At the r2SCAN level, Al1 Co1 Rh2 (P3m1, trigonal) shows a net magnetization of 0.28 Bohr magnetons per atom.
According to r2SCAN, the (010) surface of Ba4SbS2 (Cmcm) (14.6 Å film) has an average nearest-neighbour interatomic distance of 3.109 Å, a slab thickness between the outermost nuclei of 14.12 Å and a smallest interatomic separation of 2.947 Å.
According to HSE06, a (110)-oriented Ru4 V1 Zr5 surface (P4/mmm, tetragonal) (4.6 Å thin film) (remark: not the ground state; doubtful) has an average DOS within approximately ±0.2 eV of the Fermi level of 0.651 states/eV per atom.
According to HSE06, a neutral interstitial xenon atom in Cu2 Li2 O6 Te1 (C2/m, monoclinic) (33-atom cell, μi = μi(pure element)) (remark: doubtful: it includes the strain energy of another functional's geometry) has a defect formation enthalpy ΔHf of 7.17 eV.